DFT results

[HSE06] Si-I, C at an interstitial site complexed with H at an interstitial site, net spin 0 μB at charge +1 and 1 μB at charge 0: mass-weighted displacement ΔQ between charge states +1 and 0 = 1.98 amu^½ Å, maximum ionic displacement between the +1 and 0 charge states = 0.34 Å
[HSE06] an O vacancy near the interface of amorphous HfO2 on amorphous InGa3Zn2O8, 5.0 Å into the amorphous InGa3Zn2O8 from interface 1, at a site bonded to 2 Ga + 1 Zn (remark: one site in one model; one charge is only metastable; the glass itself may hold the carrier; includes a wider rearrangement of the stack; a lower structure may be missing; this method missed its lab check; includes rebonding): mass-weighted displacement ΔQ between charge states +2 and 0 = 24.4 amu^½ Å
[r2SCAN] 4H-SiC, Ga at the Si position complexed with a C vacancy, on the hexagonal site of Si and the quasi-cubic site of C, net spin 0 μB at charge +1 and 1 μB at charge 0: mass-weighted displacement ΔQ between charge states +1 and 0 = 1.40 amu^½ Å, maximum ionic displacement between the +1 and 0 charge states = 0.13 Å
[HISS] monoclinic HfO2 (space group P2_1/c), Ni at the Hf position, net spin 1 μB at charge -1 and 2 μB at charge -2 (remark: the spin is unsure): mass-weighted displacement ΔQ between charge states -1 and -2 = 2.36 amu^½ Å, maximum ionic displacement between the -1 and -2 charge states = 0.26 Å
[DD-r²SCAN] beta-Si3N4, Hf at the Si position, net spin 0 μB at charge 0 and 1 μB at charge -1: mass-weighted displacement ΔQ between charge states 0 and -1 = 2.46 amu^½ Å, maximum ionic displacement between the 0 and -1 charge states = 0.15 Å
[HSE06] alpha-GaN, W at an interstitial site, net spin 2 μB at charge +2 and 1 μB at charge +1, in a metastable form at charge +2: mass-weighted displacement ΔQ between charge states +2 and +1 = 8.45 amu^½ Å, maximum ionic displacement between the +2 and +1 charge states = 0.48 Å
[r2SCAN] diamond-cubic Ge, substitutional Pt atom, net spin 1 μB at charge +1 and 0 μB at charge 0 (remark: the spin is unsure): mass-weighted displacement ΔQ between charge states +1 and 0 = 3.04 amu^½ Å, maximum ionic displacement between the +1 and 0 charge states = 0.11 Å
[DD-r²SCAN] α-quartz SiO2 (space group P3221), Hf on Si's site next to a vacancy of O, net spin 0 μB at charge +2 and 1 μB at charge +1, in a metastable form at charge +2 (remark: one charge is never the lowest (negative U)): mass-weighted displacement ΔQ between charge states +2 and +1 = 10.37 amu^½ Å, maximum ionic displacement between the +2 and +1 charge states = 1.20 Å
[HISS] 3C-GaP, O at the P position, net spin 1 μB at charge 0 and 0 μB at charge -1: mass-weighted displacement ΔQ between charge states 0 and -1 = 9.04 amu^½ Å, maximum ionic displacement between the 0 and -1 charge states = 0.87 Å
[HISS] InGaZnO4 (space group P2/m), H at an interstitial site complexed with the O self-interstitial, with its cations ordered, net spin 0 μB at charge +1 and 1 μB at charge 0, in a metastable form at charge +1 (remark: one charge is never the lowest (negative U)): mass-weighted displacement ΔQ between charge states +1 and 0 = 9.52 amu^½ Å, maximum ionic displacement between the +1 and 0 charge states = 1.30 Å
[HSE06] H interstitial near the nitrided SiO2/4H-SiC interface on the polar faces, 2.1 Å into the 4H-SiC from interface 2, the C face, (000-1), of 4H-SiC against nitrided SiO2, bonded to 1 C at charge +1, bonded to 1 C at charge -1 (remark: one site in one model; this method missed its lab check; includes rebonding): mass-weighted displacement ΔQ between charge states +1 and 0 = 13.0 amu^½ Å
[r2SCAN] β-Ga2O3 (space group C2/m), N on O's site, on the O site with 3 Ga neighbours at a mean 1.87 Å, net spin 1 μB at charge 0 and 0 μB at charge -1, in a metastable form at charge -1: mass-weighted displacement ΔQ between charge states 0 and -1 = 1.91 amu^½ Å, maximum ionic displacement between the 0 and -1 charge states = 0.20 Å
[DD-r²SCAN] corundum (Al2O3), Os at the Al position, net spin 3 μB at charge +2 and 2 μB at charge +1: mass-weighted displacement ΔQ between charge states +2 and +1 = 0.98 amu^½ Å, maximum ionic displacement between the +2 and +1 charge states = 0.09 Å
[HSE06] H_i near the interfaces of the HfO2/SiO2/Si(110) stack, 0.1 Å into the amorphous SiO2 from interface 3, the second interface of SiO2 with HfO2, bonded to 1 O at charge +1, bonded to 2 Hf at charge -1 (remark: one site in one model; one charge is only metastable; this method missed its lab check; includes rebonding): mass-weighted displacement ΔQ between charge states 0 and -1 = 10.0 amu^½ Å
[DD-r²SCAN] zinc-blende SiGe, C at an interstitial site, an ordered alloy, net spin 1 μB at charge +1 and 0 μB at charge 0: mass-weighted displacement ΔQ between charge states +1 and 0 = 1.12 amu^½ Å, maximum ionic displacement between the +1 and 0 charge states = 0.05 Å
[HISS] HfZrO4 (space group Pc), W on Hf's site, net spin 2 μB at charge -2 and 1 μB at charge -3 (remark: one charge is never the lowest (negative U)): mass-weighted displacement ΔQ between charge states -2 and -3 = 7.98 amu^½ Å, maximum ionic displacement between the -2 and -3 charge states = 0.47 Å
[HSE06] Si2N2O (space group Cmc2_1), O vacancy, net spin 1 μB at charge -1 and 0 μB at charge -2: mass-weighted displacement ΔQ between charge states -1 and -2 = 2.63 amu^½ Å, maximum ionic displacement between the -1 and -2 charge states = 0.28 Å
[HSE06] CuAu-I ordered InGaAs2 (space group P-4m2), Ir at the Ga position, net spin 1 μB at charge +1 and 2 μB at charge 0 (remark: the spin is unsure): mass-weighted displacement ΔQ between charge states +1 and 0 = 2.93 amu^½ Å, maximum ionic displacement between the +1 and 0 charge states = 0.11 Å
[HSE06] nitrogen vacancy (V_N) in the vicinity of the Si4O5N2/Si(001) interface, 4.1 Å into the amorphous Si4O5N2 from interface 1, at a site bonded to 3 Si (remark: one site in one model; a metastable level; the defect moves or rebonds away from this site; this method missed its lab check; includes rebonding): mass-weighted displacement ΔQ between charge states 0 and -1 = 19.5 amu^½ Å